Computed values

Formula & Space group & Case & Theory & Remark & Result \\
\hline
SrNb2Se6 & P-31m & - & r2SCAN & - & volume 29 Å³/atom \\
Cs2MoBr5I & I4mm, No. 107 & - & PBEsol & - & electronic DOS in a window of about ±0.2 eV centered on the Fermi energy 0.651 states/eV per atom; spin polarisation near the Fermi level 100 %; max. atomic spin moment ms 1.596 μB \\
orthorhombic potassium aluminate & - & biaxially strained by +1.6% in the (001) plane & LDA & - & electron effective mass m* 0.43 m_0 \\
NaBrF6 & R-3m, No. 166 & - & AM05 & - & E_f -1.5 eV per atom \\
V3Mo2Cr4 & P-3m1, No. 164 & shear strain of +4.5% between the [1-100] and [11-20] directions & LDA & - & electronic DOS in a window of about ±0.2 eV centered on the Fermi energy 0.588 states/eV per atom \\
Ni5InP & P4/mmm & - & HSE12s+SOC & - & theoretical electronic band gap 0.0 eV \\
BaCuPb2 & Cmcm, No. 63 & - & LDA & doubtful: it includes the strain energy of another functional's geometry & E_f -0.3 eV per atom \\
MgPd5Cd2 & I4/mmm, No. 139 & - & r2SCAN & - & E_f -0.5 eV per atom \\
In2Ga2SbTe3 & Imm2 & on the lattice of Al2In2SbTe3 & PBEsol & - & electronic DOS in a window of about ±0.2 eV centered on the Fermi energy 0.342 states/eV per atom \\
Fr2HfCl6 & P-3m1 & - & PET-MAD-S 1.6 (machine-learned potential) & without LO-TO splitting & highest Γ-point phonon frequency 312 cm⁻¹ \\
Ga5Al2Sb7 & I-4m2, No. 119 & - & LAK & doubtful: it includes the strain energy of another functional's geometry & E_f -0.3 eV per atom \\
Cs3KAg2P2 & Pm, No. 6 & - & HSE06 & - & theoretical direct band gap 1.591 eV; hole effective mass (harmonic mean over directions) 1.615 m_0; modulus of rigidity (Hill average) 6.58 GPa; Hill Young's modulus EH 17.62 GPa; Poisson's ratio (Voigt–Reuss–Hill average) 0.339; polycrystalline P-wave velocity 2.490 km/s \\
MoSeTe & P-3m1, No. 164 & - & TASK & - & theoretical direct band gap 0.417 eV \\
Rb2AgHoF6 & P4/mcc, No. 124 & - & PBEsol & - & volumetric mass density 4.975 g/cm^3; average nearest-neighbor distance ⟨dNN⟩ 2.300 Å; unit cell dimension a 6.479 Å; lattice parameter c 8.868 Å \\
K2CdGeSe4 & I-4 & - & r2SCAN & - & hole effective mass (harmonic mean over directions) 0.736 m_0; median of the optical transition energies 5.569 eV \\
lanthanum cuprate (La2CuO4) & Cmce, No. 64 & - & mBEEF & - & electronic DOS in a window of about ±0.4 eV centered on the Fermi energy 0.143 states/eV per atom \\